Ga2In3N5 [R3m], neutral N self-interstitial, vs. pure elements, 30 atoms/cell
functional: r2SCAN
formation energy: 3.09 eV